At the PBEsol level, orthorhombic Nb2Co2GeSi in Pmc2_1, no. 26 (at 8 GPa) shows a N(E) within ~0.4 eV of E_F of 0.543 states/eV per atom.
According to LDA, monoclinic CsIBr in C2/m, no. 12 (C2/m order with 100% unlike pairs) has a m_e* of 3.85 m₀.
At the PBEsol level, rhombohedral InGa3Sb3As in R3m, no. 160 (-2% uniaxial strain along [11-20]) shows a volume per atom of 28.2 Å³/atom.
According to rVV10, cubic Ca2Pd6B in Fm-3m, no. 225 has a N(E) within ~0.2 eV of E_F of 0.200 states/eV per atom.
At the rVV10 level, monoclinic CCl3F3Si in C2/m, no. 12 (+1.6% uniaxial strain along [100]) shows a strain energy of 0.251 meV/atom and a uniaxial stress (+ tensile, − compressive) of 0.242 GPa.
According to PBEsol, Rh2Al3 in P-3m1 has an elastic stiffness c33 of 290.8 GPa, an elastic stiffness c44 of 45.32 GPa, a polycrystalline Poisson's ratio ν (Hill average) of 0.339, an isotropic aggregate V_P of 6.152 km/s, a speed of sound (shear waves, polycrystal) of 3.035 km/s and a θ_D from elastic constants of 409.6 K.
At the MACE-MPA-0 (machine-learned potential) level, orthorhombic CrRh5 in Cmmm, no. 65 shows a VRH shear modulus G of 148.0 GPa, an isotropic Young's modulus in the Voigt–Reuss–Hill (VRH) scheme of 374.8 GPa, a polycrystalline Poisson's ratio ν (Hill average) of 0.267, an isotropic aggregate V_P of 6.426 km/s, a speed of sound (shear waves, polycrystal) of 3.625 km/s and a θ_D from elastic constants of 499.0 K.
At the r2SCAN+D3(BJ) level, trigonal Ga2SSe2 in P-3m1, no. 164 shows a formation enthalpy of -0.57 eV/atom.
At the GAM level, orthorhombic Cd4Hg2SeSTe4 in C222, no. 21 (+0.5% biaxial strain in the (001) plane) shows a strain energy of 0.056 meV/atom and an average in-plane normal stress (+ tensile, − compressive) of 0.168 GPa.
According to LDA, tetragonal HfPd9Ga2 in P4/mmm, no. 123 (on the lattice of HfPd9Sn2) has a N(E) within ~0.4 eV of E_F of 0.637 states/eV per atom.
At the optB88-vdW level, rhombohedral VSnNbS6 in R3, no. 146 shows a magnetic moment per atom of 0.08 Bohr magnetons per atom.
According to WC, hexagonal PbTe in P6_3/mmc, no. 194 has a calculated band gap of 0.00 eV. In the lab, PbTe (Fm-3m) shows a band gap of 0.29 eV (bulk).
According to PBEsol, rhombohedral Cr2CdC in R3m, no. 160 (on the lattice of Cr2AlC) has an elastic stiffness c13 of 208.2 GPa, an elastic stiffness c33 of 474.3 GPa, an elastic stiffness c44 of 139.1 GPa, a polycrystalline Poisson's ratio ν (Hill average) of 0.288, an isotropic aggregate V_P of 7.360 km/s and a speed of sound (shear waves, polycrystal) of 4.019 km/s.
According to HSE06, ZnBr2 in I-42d has a calculated direct gap E_g,dir of 4.629 eV.
At the PBEsol level, Ge5Si3 in P-4m2 shows a volume per atom of 21.8 Å³/atom.
According to HSE06, tetragonal Fe3Co3Ni in I4mm, no. 107 (-2.4% biaxial strain in the (110) plane) has a magnetic moment per atom of 2.20 Bohr magnetons per atom.